crystal & system & method & total spin magnetic moment [μ_B] \\
\hline
one Br atom on free-standing monolayer h-BN with a four-atom hole (one N and its three neighbours) whose 6 rim atoms are replaced by O & at its landing site & rev-vdW-DF2 on r2SCAN+rVV10 geometries & 1 \\